formula & symmetry & case & theory & remark & defect formation energy [eV] \\
\hline
In$_{2}$GaAsSb$_{2}$ & Pm, no. 6 & In$_\text{As}^{0}$ center (next to 2 Ga and 2 In), 24 atoms per supercell, pure elements as reference & rSCAN & doubtful: it includes the strain energy of another functional's geometry & 1.3 \\
A15 Mo$_{3}$Si & - & V$_\text{Si}^{0}$ center, Si-rich case, periodic cell with 32 atoms & LDA & - & 3.7 \\
MgHgZn3S5 & Cm & neutral Zn vacancy (site 2 of 3), 30-atom cell, from the pure elements & MACE-MPA-0 (machine-learned potential) & - & 3.8 \\
MnCoB$_{2}$ & I$\bar{4}$m2, no. 119 & V$_\text{Mn}^{0}$ center, 32 atoms per supercell, pure elements as reference & PBEsol & - & 2.6 \\
Nb$_{5}$Ge$_{3}$ & Fmmm, no. 69 & V$_\text{Nb}^{0}$ center (4-fold site), Nb-rich case, periodic cell with 32 atoms & PET-OMat-S (machine-learned potential) & - & 1.5 \\
ordered Ge$_{0.2}$Si$_{0.8}$ & R3m, no. 160 & V$_\text{Ge}^{0}$ center (site 2 of 2), Si-rich case, periodic cell with 30 atoms & SevenNet-0 (machine-learned potential) & - & 2.2 \\
Cr$_{2}$S$_{3}$ & R$\bar{3}$, no. 148 & B$_\text{i}^{0}$ center, Cr-rich case, periodic cell with 30 atoms & PBEsol & - & 2.1 \\
NbMo$_{2}$ & P$\bar{3}$m1, no. 164 & V$_\text{Mo}^{0}$ center, Nb-rich case, periodic cell with 27 atoms & PBEsol & - & 3.7 \\
zinc-blende GaSb & F-43m & neutral Li interstitial, 32-atom cell, Sb-rich & PBE & doubtful: it includes the strain energy of another functional's geometry & 0.1 \\
ordered Sc$_{0.5}$Al$_{0.5}$N & P3m1, no. 156 & Sc$_\text{i}^{0}$ center, 36 atoms per supercell, pure elements as reference & PBE & - & 4.2 \\
CaZrNb$_{2}$O$_{8}$ & C2, no. 5 & V$_\text{Nb}^{0}$ center (site 1 of 2), 24 atoms per supercell, pure elements as reference & SevenNet-0 (machine-learned potential) & - & 12.2 \\
SrCaAu$_{4}$O$_{8}$ & I$\bar{4}$, no. 82 & V$_\text{O}^{0}$ center (site 1 of 2), 28 atoms per supercell, pure elements as reference & PBE+D3(BJ) & doubtful: it includes the strain energy of another functional's geometry & 2.0 \\